Simulation summary

Q: What does r²SCAN give for Rb2Ag2HfTe4 (C2/m, No. 12)?
A: The mean atomic volume is 32 Å^3/atom.

Task: estimate the r2SCAN+rVV10+SOC result for OsO2F4 (P6_1, No. 169) (+1.5% isotropic strain within the (0001) plane).
Answer: computed electronic band gap 2.3 eV

Task: estimate the HSE06 result for DyCuPb (F-43m, No. 216).
Answer: computed electronic band gap 0.0 eV

Task: estimate the SevenNet-l3i5 (machine-learned potential) result for Sc2CrCo3 (R-3m, No. 166).
Answer: elastic constant C44 28.41 GPa, Voigt-Reuss-Hill Poisson ratio ν_VRH 0.379, aggregate compressional wave velocity VP 5.345 km s⁻¹, transverse wave speed cT in a polycrystalline solid 2.363 km s⁻¹ and θD from elastic constants 332.3 K

Task: estimate the vdW-DF2 result for VAu2 (Cmcm) (+2.4% biaxial strain in the (010) plane).
Answer: net spin moment 0.0 μ_B/atom

Task: estimate the r²SCAN result for Ag3AsSSe3 (Cm, No. 8) (remark: doubtful: the gap is so narrow that the bands may be inverted).
Answer: orientationally averaged effective hole mass (harmonic average) 0.487 m_e

Task: estimate the LDA result for FePtPdCu (F-43m, No. 216).
Answer: N(E) within ~0.2 eV of EF 0.800 states/eV per atom, Fermi velocity averaged over the Fermi surface 2.797 10⁵ m/s, DOS spin polarization near EF -74.90 % and maximum local spin moment 3.070 μB

Task: estimate the r²SCAN result for YRh2GaPb (P4/nmm, No. 129).
Answer: bulk modulus B0 116 GPa

Task: estimate the MACE-MPA-0 (machine-learned potential) result for ScVCu4Ga2 (P4/mmm, No. 123) (remark: not the ground state).
Answer: frequency of the lowest Γ-point optical mode (negative values denote imaginary frequencies) 41.63 1/cm

Q: What does LDA give for Ni2MoGe2Si4 (C222, No. 21) (in the Ti2MoGe2Si4 lattice)?
A: The N(E) within ~0.2 eV of EF is 0.586 states/eV per atom.

Task: estimate the LDA result for CsZnCoH6 (P312, No. 149).
Answer: bulk modulus B0 45 GPa

Task: estimate the HSE06 result for Hf3MnPd12 (P4/mmm, No. 123) (under +4.5% shear between [001] and [110]).
Answer: net spin moment 0.3 μ_B/atom

Task: estimate the r²SCAN result for Mn3Co2 (C2/c, No. 15) (remark: doubtful: a missing or small moment may come from starting with too little spin, or none).
Answer: ΔHf 0.4 eV/atom

Task: estimate the LDA result for Be3HgSe4 (P-43m, No. 215).
Answer: average electron effective mass 0.15 m_e

Q: What does TM give for Pt2Cu3Au3 (P2/m, No. 10) (P2/m chemical order, 53% hetero-pairs)?
A: The N(E) within ~0.2 eV of EF is 0.400 states/eV per atom.

Q: What does HSE06 give for MgBeMn4Se6 (P3m1, No. 156)?
A: The net spin moment is 1.7 μ_B/atom.

Q: What does r²SCAN give for LiScZr2O6 (R3, No. 146) (remark: doubtful)?
A: The orientationally averaged effective hole mass (harmonic average) is 3.017 m_e.

Q: What does HSE06 give for Si5CSn4 (R3m, No. 160) (3 GPa)?
A: The computed electronic band gap is 0.0 eV.

Q: What does SevenNet-0 (machine-learned potential) give for Ni2SbAsO8 (Imm2, No. 44)?
A: The bulk modulus B0 is 103 GPa.

Q: What does AM05 give for Co3AgAl4 (P4/mmm) (at 1.5 GPa)?
A: The mean atomic volume is 12 Å^3/atom.

Task: estimate the rVV10 result for FeCo3Ni3 (P6_3/m, No. 176) (-1.2% isotropic strain within the (0001) plane).
Answer: N(E) within ~0.4 eV of EF 0.811 states/eV per atom, DOS spin polarization near EF -41.39 % and maximum local spin moment 2.579 μB

Task: estimate the r²SCAN result for GeSi3C3 (R3m, No. 160).
Answer: mean atomic volume 12 Å^3/atom

Task: estimate the HSEsol result for scandium(III) selenide (Sc2Se3) (Fddd, No. 70) (-1% isotropic strain within the (001) plane).
Answer: computed electronic band gap 1.3 eV
In the lab, unstrained Sc2Se3 (Fddd) shows a band gap of 2.13 eV.

Q: What does LDA give for Pt5Au (Cmmm, No. 65) (remark: doubtful: it includes the strain energy of another functional's geometry)?
A: The ΔHf is 0.1 eV/atom.

Task: estimate the SevenNet-0 (machine-learned potential) result for Zr2PdNi3In2 (P-4m2, No. 115) (remark: doubtful: it relaxed to a cell whose proportions differ from the given one's by over 8%).
Answer: frequency of the lowest Γ-point optical mode (negative values denote imaginary frequencies) -32.01 1/cm

Q: What does HSE06 give for Sr4Mg4Ga3Sn (Pm, No. 6) (remark: doubtful: it includes the strain energy of another functional's geometry)?
A: The ΔHf is -0.4 eV/atom.

Task: estimate the r2SCAN+rVV10 result for RuO4 (C2/c) (+2% biaxial strain in the (001) plane).
Answer: average electron effective mass 2.28 m_e

Q: What does PBEsol give for CoNi7Si2Ge2 (Pm, No. 6) (+2% isotropic strain within the (010) plane)?
A: The N(E) within ~0.4 eV of EF is 0.456 states/eV per atom, the ΔE vs. the undeformed cell is 6.569 meV per atom and the mean in-plane stress (negative in compression) is 4.606 GPa.

Task: estimate the r²SCAN result for MnWP2 (P6_3/mmc, No. 194) (remark: doubtful).
Answer: DOS spin polarization near EF -34.93 %, polycrystalline shear modulus in the Voigt-Reuss-Hill approximation 119.2 GPa, aggregate Young's modulus Y (VRH) 285.1 GPa, elastic constant C11 264.2 GPa, elastic constant C12 61.10 GPa and elastic constant C13 118.0 GPa

Q: What does PBE0 give for C18H10F3NO6S4 (P-1, No. 2)?
A: The computed electronic band gap is 2.5 eV.

Task: estimate the PBEsol+DMFT result for Fe5Co2Ni (I4/mmm, No. 139) (-2% isotropic strain within the (001) plane).
Answer: max. long-lived d moment (PM state) 2.280 μB and largest unscreened (instantaneous) d-shell local moment 2.604 μB

Q: What does PBEsol give for Mn2CuAl5 (Amm2)?
A: The lattice constant a is 5.404 Å, the b lattice parameter is 5.403 Å, the lattice constant c is 14.81 Å, the density ρ is 4.735 g/cc and the mean nearest-neighbour (NN) spacing is 2.594 Å.